First-principles data

Q: What does HSE06 give for substitutional aluminum on the zinc site (Al_Zn) (site 1 of 2) in MgBeZn2Te4 (space group P3m1) (1 of 8 replaced) (remark: doubtful)?
A: The net spin moment of the cell is 0.000 μB and the largest spin moment on one atom is 0.000 μB.